Si covered by a-Nd₂O₃
functional: dielectric-dependent PBE0
remark: a learned potential made the glass; this method failed its lab check; 4f levels left out
calculated Eg (insulator): 4.952 eV

vertical SnSe₂/In2Se3-oct heterostructure of monolayers
functional: r²SCAN+rVV10 with HSE06 band edges
remark: this method failed a lab check: barrier for holes
ΔEv (bottom layer relative to the top layer): -0.373 eV